Simulation summary

[PET-OMat-S (machine-learned potential)] wolframite TaInO4 [P2/c, monoclinic], Ca substituting for In (Ca_In), 1 out of 4: substitution energy = -1.74 eV
[vdW-DF-cx] m-NbLaO4, Ir substituting for Nb (Ir_Nb), 1 out of 4 (remark: doubtful: it includes the strain energy of another functional's geometry): substitution energy = 8.75 eV
[DFT (r2SCAN)] KTe [P-62m, hexagonal], Sr substituting for K (Sr_K) (site 1 of 2), 1 out of 18 (remark: doubtful): substitution energy = -1.66 eV
[DFT (r2SCAN)] rock salt TiC, Ru substituting for Ti (Ru_Ti), 1 out of 16: substitution energy = 3.62 eV
[DFT (LDA)] La8As3Se5 [R-3m], Br substituting for Se (site 1 of 3), 1 in 10 (remark: doubtful: it includes the strain energy of another functional's geometry): substitution energy = 0.70 eV
[r2SCAN+SOC] MoTaN [P4/nmm, tetragonal], La substituting for Ta (La_Ta), 1 out of 8: substitution energy = 1.71 eV
[DFT (PBEsol)] Mg4Ca3Ge4 [C2/m, monoclinic], Sb substituting for Ge (Sb_Ge) (6-fold site), 1 out of 12: substitution energy = -0.05 eV
[DFT (r2SCAN)] Cd3Zn5S5Se3 [Pm], Bi substituting for Se (next to 3 Cd and 1 Zn), 1 in 6: substitution energy = 2.90 eV